First-principles data

- InCu2 in P63/mmc, keeping the Au2In lattice: WC density of states N(E) averaged over approximately E_F ± 0.2 eV 0.290 states/eV per atom
- Al2TiLuO6 in P4/mmm: DFT-PBE density of states N(E) averaged over approximately E_F ± 0.2 eV 0.305 states/eV per atom, spin polarization near the Fermi level 100 %, largest local magnetic moment (spin contribution) 0.959 Bohr magnetons
- Zr2CN in R-3m, (0001) in-plane biaxial strain of -0.5%: RPBE density of states N(E) averaged over approximately E_F ± 0.2 eV 0.261 states/eV per atom, average Fermi velocity 7.998 10⁵ m/s, elastic strain energy 0.962 meV atom⁻¹, average in-plane stress (tensile positive) -2.510 GPa
- TiNbSr2O6 in P4/mmm, [001] axis strained uniaxially by -1.6%: AM05 density of states N(E) averaged over approximately E_F ± 0.2 eV 0.200 states/eV per atom
- La in Im-3m: DFT (LDA) density of states N(E) averaged over approximately E_F ± 0.2 eV 2.735 states/eV per atom, average Fermi velocity 3.242 10⁵ m/s
- rock-salt NbC in Fm-3m, at 1.5 GPa: DFT-PBEsol density of states N(E) averaged over approximately E_F ± 0.2 eV 0.358 states/eV per atom, average Fermi velocity 8.238 10⁵ m/s
- Cu2Te in Fm-3m: optB86b-vdW density of states N(E) averaged over approximately E_F ± 0.2 eV 0.050 states/eV per atom
- RbVBr3 in P63/mmc, on the lattice of RbVCl3: DFT (LDA) density of states N(E) averaged over approximately E_F ± 0.2 eV 0.193 states/eV per atom, spin polarization near the Fermi level 22.73 %, largest local magnetic moment (spin contribution) 2.057 Bohr magnetons; vs measured: unstrained RbVBr3 (P63/mmc): ordered moment 1.53 μB (for V, neutron diffraction)
- ZrMoN2 in P-3m1: LAK density of states N(E) averaged over approximately E_F ± 0.2 eV 0.291 states/eV per atom, average Fermi velocity 3.728 10⁵ m/s
- Cr3B4 in Immm, under biaxial strain of +4.5% in the (100) plane, other dimensions fixed: optB86b-vdW density of states N(E) averaged over approximately E_F ± 0.2 eV 0.749 states/eV per atom, elastic strain energy 70.44 meV atom⁻¹, average in-plane stress (tensile positive) 28.74 GPa
- Si4C3Ge in P3m1, at 4.5 GPa: rev-vdW-DF2 density of states N(E) averaged over approximately E_F ± 0.2 eV 0.220 states/eV per atom
- Zn2Ge2Se3Te3 in Cm: RPBE+D3 (remark: doubtful) density of states N(E) averaged over approximately E_F ± 0.2 eV 0.339 states/eV per atom